[MEAM (force field)] Fe4Co6Mn5Ni (space group Fmmm): transverse speed of sound in a polycrystal = 2.764 km/s, elastic Debye temperature = 409.2 K
[MACE-MPA-0 (machine-learned potential)] Ni4FePt3 (space group I4/mmm): transverse speed of sound in a polycrystal = 2.536 km/s, elastic Debye temperature = 359.0 K
[SevenNet-0 (machine-learned potential)] cobalt copper sulfide (CoCu5S8) (space group R-3m, rhombohedral): transverse speed of sound in a polycrystal = 2.125 km/s, elastic Debye temperature = 282.2 K
[PET-OMAD-S (machine-learned potential)] Rb3CsCl2Br2 (space group I4/mmm, tetragonal): transverse speed of sound in a polycrystal = 1.474 km/s, elastic Debye temperature = 143.9 K
[EAM (force field)] Al3Co (space group Pm-3m): transverse speed of sound in a polycrystal = 3.468 km/s, elastic Debye temperature = 465.9 K
[DFT (PBE)] ordered Ga0.2Al0.8P (space group I-4m2, tetragonal): transverse speed of sound in a polycrystal = 4.255 km/s, elastic Debye temperature = 511.1 K
[MACE-MPA-0 (machine-learned potential)] yttrium lutetium oxide (Y3LuO6) (space group Cm, monoclinic): transverse speed of sound in a polycrystal = 2.542 km/s, elastic Debye temperature = 357.6 K
[SevenNet-l3i5 (machine-learned potential)] Al3InN4 (space group P-43m): transverse speed of sound in a polycrystal = 4.595 km/s, elastic Debye temperature = 669.1 K
[MACE-MPA-0 (machine-learned potential)] cobalt nickel aluminum silicide (CoNi4Al3Si2) (space group Amm2, orthorhombic): transverse speed of sound in a polycrystal = 2.904 km/s, elastic Debye temperature = 431.8 K
[SevenNet-l3i5 (machine-learned potential)] strontium calcium iridium oxide (SrCaIr2O6) (space group Amm2, orthorhombic): transverse speed of sound in a polycrystal = 2.719 km/s, elastic Debye temperature = 393.9 K
[PET-OMat-S (machine-learned potential)] Co2ZrHfMg3Ba2 (space group Pm, monoclinic): transverse speed of sound in a polycrystal = 1.924 km/s, elastic Debye temperature = 217.5 K
[PET-OMAD-S (machine-learned potential)] Zn2MgCdS3Se (space group Cm, monoclinic): transverse speed of sound in a polycrystal = 2.338 km/s, elastic Debye temperature = 278.4 K